compound; case; method; remark; result
pristine W(110); "reaction [C5H4N]* + MoO2Cl2 → Cl* + [C5H4N]MoO2Cl* at a full inhibitor layer of pyridine (bound by pyridine → C5H4N* + ½ H2; 4.7 per nm²), less one molecule per cell,, A = 1.48 nm², P = 10 Pa"; transition-state theory on optB88-vdW//r2SCAN+rVV10; "not checked against measurements; from a constrained structure, not a true saddle; the product can fall back, so it assumes a further step that takes 1 s; with estimated vibrations"; "base-10 logarithm of the per-site net rate in s⁻¹ at 250 °C, assuming no competing reactions -0.6; base-10 logarithm of the per-site net rate in s⁻¹ at 400 °C, assuming no competing reactions -0.6; base-10 logarithm of the per-site net rate in s⁻¹ at 550 °C, assuming no competing reactions -2.5"
amorphous HfO2 with 6.7 OH per nm²; "reaction O-H* + HfCp2Cl2 → O-Hf(C5H5)Cl2* + CpH (HfCp2Cl2 = dichlorobis(cyclopentadienyl)hafnium) at a full inhibitor layer of (dimethylamino)trimethylsilane (bound by SiMe3(NMe2) + H* → SiC3H9* + C2H7N; 2.5 per nm²), less one molecule per cell,, 1.19 nm² cell, gas at 10 Pa"; transition-state theory on r2SCAN+rVV10; "not checked against measurements; from a constrained structure, not a true saddle; one patch of a glass that a learned potential made; other bonds change too; with estimated vibrations"; "base-10 logarithm of the per-site net rate in s⁻¹ at 150 °C, assuming no competing reactions -18.7; base-10 logarithm of the per-site net rate in s⁻¹ at 250 °C, assuming no competing reactions -15.5; base-10 logarithm of the per-site net rate in s⁻¹ at 350 °C, assuming no competing reactions -13.4"
a-SiO2 with a surface OH coverage of 4.1 per nm²; "reaction Ru(tmm)(CO)3 → Ru(tmm)(CO)2* + CO (Ru(tmm)(CO)3 = tricarbonyl(trimethylenemethane)ruthenium) at a full inhibitor layer of CF3COOH (bound by CF3COOH + OH* → C2O2F3* + H2O; 3.4 per nm²), less one molecule per cell,, A = 1.45 nm², P = 10 Pa"; transition-state theory on rev-vdW-DF2//r2SCAN+rVV10; "not checked against measurements; an unconfirmed saddle; one patch of a glass that a learned potential made; the slab has a lower form; with estimated vibrations"; "base-10 logarithm of the per-site net rate in s⁻¹ at 150 °C, assuming no competing reactions -18.9; base-10 logarithm of the per-site net rate in s⁻¹ at 250 °C, assuming no competing reactions -15.6; base-10 logarithm of the per-site net rate in s⁻¹ at 350 °C, assuming no competing reactions -13.3"
a-Al2O3 with a surface OH coverage of 7.2 per nm²; "reaction O-H* + MoO2Cl2 → O-MoO2Cl* + HCl at a full inhibitor layer of iodoethane (bound by EtI + H* → C2H5* + HI; 4.5 per nm²), less one molecule per cell,, A = 1.11 nm², P = 10 Pa"; transition-state theory on optB88-vdW//r2SCAN+rVV10; "not checked against measurements; one patch of a glass that a learned potential made; the slab has a lower form; with estimated vibrations"; "base-10 logarithm of the per-site net rate in s⁻¹ at 250 °C, assuming no competing reactions 3.4; base-10 logarithm of the per-site net rate in s⁻¹ at 400 °C, assuming no competing reactions 2.5; base-10 logarithm of the per-site net rate in s⁻¹ at 550 °C, assuming no competing reactions 1.9"
pristine Ru(0001); "reaction AlMe2(OiPr) → AlMe(OiPr)* + Me* (AlMe2(OiPr) = isopropoxodimethylaluminium) at a full inhibitor layer of bis(dimethylamino)dimethylsilane (bound by SiMe2(NMe2)2 → SiC6H17N2* + ½ H2; 1.9 per nm²), A = 1.57 nm², P = 10 Pa"; transition-state theory on rev-vdW-DF2//r2SCAN+rVV10; "not checked against measurements; from a constrained structure, not a true saddle; the inhibitors move aside, over an unknown barrier; the product can fall back, so it assumes a further step that takes 1 s; the top may be a constrained point on the way into the layer; with estimated vibrations"; "base-10 logarithm of the per-site net rate in s⁻¹ at 150 °C, assuming no competing reactions -5.4; base-10 logarithm of the per-site net rate in s⁻¹ at 250 °C, assuming no competing reactions -7.4; base-10 logarithm of the per-site net rate in s⁻¹ at 350 °C, assuming no competing reactions -8.7"
TiN (100), bare; "reaction Ru(tmm)(CO)3 → Ru(tmm)(CO)2* + CO* (Ru(tmm)(CO)3 = tricarbonyl(trimethylenemethane)ruthenium) at a full inhibitor layer of acetylacetone (enol) (bound by Hacac → C5H7O2* + ½ H2; 3.4 per nm²), A = 1.78 nm², P = 10 Pa"; transition-state theory on r2SCAN+rVV10; "not checked against measurements; from a constrained structure, not a true saddle; its electronic state is in doubt; the final products' energy is unknown; with estimated vibrations"; "base-10 logarithm of the per-site net rate in s⁻¹ at 150 °C, assuming no competing reactions -35.0; base-10 logarithm of the per-site net rate in s⁻¹ at 250 °C, assuming no competing reactions -28.8; base-10 logarithm of the per-site net rate in s⁻¹ at 350 °C, assuming no competing reactions -24.5"
a-Si3N4 with 4.3 NH2/nm² and 4.3 NH/nm²; "reaction N-H* + MoO2Cl2 → N-MoO2Cl* + HCl at a full inhibitor layer of HCOOH (bound by HCOOH + NH2* → CHO2* + NH3; 4.3 per nm²), A = 1.16 nm², P = 10 Pa"; transition-state theory on HSE06-D3(BJ)//r2SCAN+rVV10; "not checked against measurements; an unconfirmed saddle; its edge-sharing tetrahedra may be unusually reactive; one patch of a glass that a learned potential made; the separated products may be too high; the slab has a lower form; with estimated vibrations"; "base-10 logarithm of the per-site net rate in s⁻¹ at 250 °C, assuming no competing reactions -2.0; base-10 logarithm of the per-site net rate in s⁻¹ at 400 °C, assuming no competing reactions -1.6; base-10 logarithm of the per-site net rate in s⁻¹ at 550 °C, assuming no competing reactions -1.3"
pristine Cu(111); "reaction MoCl5 → MoCl4* + Cl* at a full inhibitor layer of 3-hexyne (bound by hexyne → C6H9* + ½ H2; 2.7 per nm²), A = 1.48 nm², P = 10 Pa"; transition-state theory on rev-vdW-DF2//r2SCAN+rVV10; "not checked against measurements; from a constrained structure, not a true saddle; the inhibitors move aside, over an unknown barrier; the product can fall back, so it assumes a further step that takes 1 s; with estimated vibrations"; "base-10 logarithm of the per-site net rate in s⁻¹ at 250 °C, assuming no competing reactions 1.9; base-10 logarithm of the per-site net rate in s⁻¹ at 400 °C, assuming no competing reactions -1.2; base-10 logarithm of the per-site net rate in s⁻¹ at 550 °C, assuming no competing reactions -3.4"
pristine Mo(110); "reaction MoCl5 → MoCl4* + Cl* at a full inhibitor layer of CF3COOH (bound by CF3COOH → C2OF3* + O* + ½ H2; 3.9 per nm²), A = 1.54 nm², P = 10 Pa"; transition-state theory on rev-vdW-DF2//r2SCAN+rVV10; "not checked against measurements; a product has no bond to the surface, and might desorb; from a constrained structure, not a true saddle; the inhibitors move aside, over an unknown barrier; the product can fall back, so it assumes a further step that takes 1 s; with estimated vibrations"; "base-10 logarithm of the per-site net rate in s⁻¹ at 250 °C, assuming no competing reactions -2.7; base-10 logarithm of the per-site net rate in s⁻¹ at 400 °C, assuming no competing reactions -5.3; base-10 logarithm of the per-site net rate in s⁻¹ at 550 °C, assuming no competing reactions -6.9"
amorphous Ta2O5 with 4.7 OH per nm²; "reaction O-H* + MoO2Cl2 → O-MoO2Cl* + HCl at a full inhibitor layer of butylphosphonic acid (bound by BuPO3H2 + OH* → PC4H10O3* + H2O; 4.7 per nm²), less one molecule per cell,, 1.27 nm² cell, gas at 10 Pa"; transition-state theory on ωB97M-V//r2SCAN+rVV10; "not checked against measurements; one patch of a glass that a learned potential made; the reference layer relaxed to a lower form; the slab has a lower form; with estimated vibrations"; "base-10 logarithm of the per-site net rate in s⁻¹ at 250 °C, assuming no competing reactions -8.0; base-10 logarithm of the per-site net rate in s⁻¹ at 400 °C, assuming no competing reactions -6.4; base-10 logarithm of the per-site net rate in s⁻¹ at 550 °C, assuming no competing reactions -5.3"
H-passivated Si(100)-2×1 with each dimer atom bonded to one H; reaction AsH3 → AsH2* + H* (opening one of the surface's Si-Si bonds), A = 1.18 nm², P = 10 Pa; transition-state theory on r2SCAN+rVV10; this method missed its lab check on sticking probabilities; "base-10 logarithm of the per-site net rate in s⁻¹ at 150 °C, assuming no competing reactions -18.1; base-10 logarithm of the per-site net rate in s⁻¹ at 250 °C, assuming no competing reactions -14.4; base-10 logarithm of the per-site net rate in s⁻¹ at 350 °C, assuming no competing reactions -11.8; base-10 logarithm of the per-site net rate in s⁻¹ at 450 °C, assuming no competing reactions -10.0"
Cu2O(100) surface bearing 5.6 bridging OH groups per nm², representing the native oxide of copper; "reaction [C4H9O3P]H* + MoCl5 → [C4H9O3P]MoCl4* + HCl at a full inhibitor layer of butylphosphonic acid (bound by BuPO3H2 + OH* → PC4H10O3* + H2O; 5.6 per nm²), A = 1.43 nm², P = 10 Pa"; transition-state theory on HSE06-D3(BJ)//r2SCAN+rVV10; "not checked against measurements; from a constrained structure, not a true saddle; its electronic state is in doubt; the adsorbed precursor is ionized, so this holds only at about one per cell; the final products' energy is unknown; with estimated vibrations"; "base-10 logarithm of the per-site net rate in s⁻¹ at 250 °C, assuming no competing reactions -40.9; base-10 logarithm of the per-site net rate in s⁻¹ at 400 °C, assuming no competing reactions -31.7; base-10 logarithm of the per-site net rate in s⁻¹ at 550 °C, assuming no competing reactions -25.8"